OH-terminated amorphous HfO₂ (6.7 OH nm⁻²), B atom (bonded to 3 F, and to O of the surface) of intact adsorbed BF3, θ = 0.84 nm⁻² | PBEsol ΔSCF on r²SCAN+rVV10 geometries (remark: not checked against measurements; one small patch, and a learned potential made the glass; a bond of the surface opens) | core-level B 1s binding-energy shift (relative to B bonded to 3 F in gaseous BF3) -4.23 eV
wurtzite aluminium nitride (P6₃mc), B_Al-V_N pair, charge +1, atom: B with 3 N at 1.53 Å, part of the defect | HSE06 ΔSCF on r²SCAN geometries (remark: such values missed their lab check, which had only other elements) | core-level B 1s binding-energy shift (relative to B on Al's site at charge 0) 0.60 eV
adsorbate-free Ru (0001) facet, B atom (in BH2; bonded to 2 H, and to 3 Ru of the surface) of the adsorbed product of the step BH3 → BH2* + H*, θ = 0.99 nm⁻² | RPBE ΔSCF on r²SCAN+rVV10 geometries (remark: not checked against measurements; the product may have lower forms) | core-level B 1s binding-energy shift (relative to B bonded to 3 H in gaseous BH3, after adding the adsorbate-free surface's work function) -4.56 eV
zinc-blende boron nitride, S_N center, charge +1, atom: B with 3 N at 1.53 Å and 1 S at 1.78 Å, 1.8 Å from the defect | PBEsol ΔSCF on r²SCAN geometries (remark: such values missed their lab check, which had only other elements) | core-level B 1s binding-energy shift (relative to the perfect crystal) 0.59 eV